An O atom (neighbours Ga at 1.85 Å (which has 4 O), Ga at 1.89 Å (4 O), Zn at 2.03 Å (4 O); 2.53 Å from the defect) at an O vacancy (charge +2; the missing O was bonded to 1 In, 1 Ga and 1 Zn; nearest metals Zn at 2.4 Å, In at 2.5 Å, Ga at 2.7 Å, Zn at 3.0 Å and In at 3.2 Å) in a-InGaZnO<sub>4</sub> at a low density of 5.53 g/cm³ was studied in r2SCAN (remark: such values missed their lab check; a learned potential made the glass), where its quadrupole coupling C_Q of ¹⁷O equals 4.74 MHz and its field-gradient asymmetry η equals 0.18.
Within rev-vdW-DF2//r2SCAN+rVV10, hydroxylated monoclinic HfO2(001), with 7.6 bridging OH per nm², after replacing 1.9 OH per nm² by F (1.05 nm² cell) is found to have a shift of the vacuum level from the unmodified surface (against the potential deep in the slab) of 0.33 eV.
The etch step (*O)SiF3 + COF2(g) → *OCOF + SiF4(g) (COF2 breaking the last Si-O back bond; once the site has reacted with 2 HF) on amorphous SiO2 with 4.1 OH per nm² (at the Si that starts bonded to F at 1.56, F at 1.57, F at 1.57 and O at 1.60 Å, whose 1.60 Å bond breaks, 1.45 nm² cell) was studied in HSE06-D3(BJ)//r2SCAN+rVV10 with a ωB97M-V cluster correction (remark: not checked against measurements; one patch of a glass that a learned potential made; one site of one small amorphous model; the surface is metastable, as it has a lower form), where its adsorption energy before reaction (negative if bound) equals -0.41 eV, its reaction energy (from the separated reactants to the separated products) equals -0.14 eV and its reaction energy (from the separated reactants to the adsorbed products, before desorption) equals -0.43 eV.
Within transition-state theory on RPBE//r2SCAN+rVV10, the etch step (*Si)2(*SiH)GeF + HF(g) → (*Si)(*SiH)GeF2 + *SiH (HF breaking the Ge-Si back bond; Ge in place of the reacting Si atom) on Si(100)-(2×1):H with one H on each dimer atom (1.18 nm² cell) (remark: r2SCAN+rVV10 missed its lab check on barriers) is found to have a log10 of the rate of crossing the barrier in s⁻¹ (from the gas at 1 Torr, per free site, 25 °C) of -22.9, a log10 of the rate of crossing the barrier in s⁻¹ (from the gas at 1 Torr, per free site, 250 °C) of -11.8, a log10 of the rate of crossing the barrier in s⁻¹ (from the gas at 1 Torr, per free site, 600 °C) of -5.7 and a log10 of the rate constant of crossing the barrier in s⁻¹ (from the adsorbed state, 25 °C) of -15.7.